Formula, System, Method, Remark, Optical permittivity perpendicular to c, Optical permittivity along c
wurtzite Al0.75Sc0.25N in which Be replaces 8.33% of the cations and O replaces 8.33% of the anions, "fully relaxed, single Al32Sc12Be4N44O4 SQS", DFT (PBEsol), the same calculation in r2SCAN+rVV10 missed its lab check, 5.04, 5.33
"wz-GaN:Ca,Ti with 16.7% Ca and 16.7% Ti as percentages of all cation sites", "(0001)-oriented film at -2% biaxial strain, single Ga32Ca8Ti8N48 special quasirandom structure", r2SCAN meta-GGA, the same calculation in r2SCAN+rVV10 missed its lab check, 5.94, 6.17